DFT results

r²SCAN run on amorphous InGaZnO4 (cooled at 3 K/ps), O atom (bonded to 1 In, 2 Ga and 1 Zn; 3.19 Å from the defect) at an O vacancy holding one H (charge +1; as H on metal; the missing O was bonded to 2 Ga and 2 Zn; nearest metals Zn at 1.6 Å, Zn at 2.2 Å, Ga at 2.3 Å, Ga at 2.6 Å and Ga at 3.5 Å) (remark: such values missed their lab check; a learned potential made the glass) finished: ¹⁷O quadrupole coupling constant (C_Q) = -1.78 MHz, asymmetry η_Q of the quadrupole coupling tensor = 0.69